DFT results

[PBEsol] germanium, substitutional Na, q = -3, off-site relaxation to a geometry resembling Na_i + neighboring vacancy (remark: from a small supercell, whose images affect the defect strongly): distance from Na to Ge (the nearest Ge among the neighbors of Na and of its starting site) = 2.76 Å, distance from Na to Ge (the 2nd nearest Ge among the neighbors of Na and of its starting site) = 2.77 Å, distance from Na to Ge (the 3rd to 4th nearest Ge among the neighbors of Na and of its starting site) = 2.79 Å, distance from Na to Ge (the 5th to 6th nearest Ge among the neighbors of Na and of its starting site) = 3.16 Å, distance from Na to Ge (the 7th nearest Ge among the neighbors of Na and of its starting site) = 3.18 Å
[transition-state theory on rev-vdW-DF2//r²SCAN+rVV10] silicon (100) surface in the 2×1 reconstruction with one hydrogen atom at each end of every dimer, etch step Br2(g) → Br (held as an anion, near the surface but with no covalent bond to it) + Br (on a further Si and a further Si), with the surface's Si-Si parted (the first reaction of Br2 near the Si-Si back bond of (*Si)2(*SiH)SiBr), 1.18 nm² surface cell (remark: r2SCAN+rVV10 missed its lab check on barriers; another bond may react more easily): log10 of the rate of crossing the barrier in s⁻¹ (from the gas at 1 Torr, per free site, 25 °C) = 3.0, log10 of the rate of crossing the barrier in s⁻¹ (from the gas at 1 Torr, per free site, 250 °C) = 2.4, log10 of the rate of crossing the barrier in s⁻¹ (from the gas at 1 Torr, per free site, 600 °C) = 2.2, log10 of the rate constant of crossing the barrier in s⁻¹ (from the adsorbed state, 25 °C) = 6.9, log10 of the rate constant of crossing the barrier in s⁻¹ (from the adsorbed state, 250 °C) = 9.0, log10 of the rate constant of crossing the barrier in s⁻¹ (from the adsorbed state, 600 °C) = 10.1
[RPBE ΔSCF on r²SCAN+rVV10 geometries] adsorbate-free Rh(111), Mo atom (in Cl3MoO; bonded to O and 3 Cl, and to 3 Rh of the surface) of the adsorbed product of the step MoOCl4 → MoOCl3* + Cl*, adsorption density 1.01 nm⁻² (remark: not checked against measurements; the product may have lower forms; less sure for a transition metal in a compound): core-level Mo 3d5/2 binding-energy shift (relative to Mo bonded to O and 4 Cl in gaseous MoOCl4, after adding the adsorbate-free surface's work function) = -5.41 eV
[r2SCAN] amorphous ternary oxide containing indium and zinc in a mole ratio of 1 to 2, In atom (bonded to 6 O; 2.53 Å from the defect) at interstitial H (charge -1; as a hydroxyl; nearest metals In at 2.5 Å, In at 2.6 Å, In at 2.8 Å, In at 2.9 Å and In at 3.3 Å) (remark: not checked against measurements; a learned potential made the glass; metals trap two of the electrons, and in HSE06 such forms are almost never as stable as charge +1; includes a lasting rearrangement of the glass; without the cell's charged background, about 0.2 eV higher per unit of positive charge; with the core hole its sign may differ): initial-state In 1s binding-energy shift (relative to its element's mean in the defect-free film) = -0.08 eV, initial-state In 1s binding-energy shift (relative to the same atom without the defect) = 0.24 eV
[HSE06-D3(BJ)//r²SCAN+rVV10] OH-terminated SiO2(101) (α-cristobalite, single silanols, 4.9 OH nm⁻²), etch step (*NH)Si(CH3)3 + HF(g) → *NH2 + SiF(CH3)3(g) (HF breaking the last Si-N back bond), 1.63 nm² surface cell (remark: r2SCAN+rVV10 missed its lab check on barriers; a higher saddle may lie on the way; the saddle covers only a later part of the step): activation barrier (from the adsorbed state) = 0.64 eV, transition-state energy (relative to the separated reactants) = -0.14 eV, overall barrier (largest rise from any state to a later one, desorption included) = 0.64 eV
[r²SCAN on HSE06 geometries] m-zirconium dioxide, Ru dopant on a Zr site, charge +1, spin 3/2, about C1 symmetry, nucleus: O with 1 Ru at 1.87 Å and 2 Zr at 2.15 to 2.23 Å, 1.87 Å from the atom with the most spin (remark: in a test radical the isotropic part was over 25% off the all-electron value): isotropic ¹⁷O hyperfine coupling a = -10.0 MHz, axial ¹⁷O hyperfine coupling b (A∥ = a + 2b) = 6.29 MHz
[HSE06 on r²SCAN+rVV10 geometries] polar orthorhombic (Pca21) HfO2 with Y on 12.5% of the cation sites and compensating vacancies on 3.12% of the O sites, +2% biaxially strained (111) film, disorder represented by a single Hf28Y4O62 SQS, concerted polarization flip along the tetragonal pathway (remark: not checked against measurements): switching barrier = 33.1 meV per formula unit
[r2SCAN] In-Ga-Zn oxide (amorphous, 1:3:2 metal atomic ratio), Ga atom (bonded to 4 O; 2.64 Å from the defect) at interstitial H (charge -1; as a hydroxyl; nearest metals Zn at 2.4 Å, Zn at 2.4 Å, Zn at 2.4 Å, Ga at 2.6 Å and In at 2.7 Å) (remark: such values missed their lab check; a learned potential made the glass; metals trap two of the electrons, and in HSE06 such forms are almost never as stable as charge +1; includes a lasting rearrangement of the glass): quadrupole coupling C_Q of ⁷¹Ga = 12.0 MHz, field-gradient asymmetry η = 0.61